Computed values

crystal; symmetry; system; functional; result
MgCdZnO3; P3m1, no. 156; biaxial ε_∥ = -0.5%, (0001) plane; B1WC; theoretical electronic band gap 1.82 eV
Mg6LaSc; P4/mmm, no. 123; -; PET-OMat-S (machine-learned potential); "elastic stiffness c44 37.98 GPa; Poisson's ratio (Voigt–Reuss–Hill average) 0.223; longitudinal wave speed c_L in a polycrystal 5.021 km s⁻¹; shear sound speed (polycrystalline) 2.998 km s⁻¹; Debye temperature from elastic constants 339.8 K"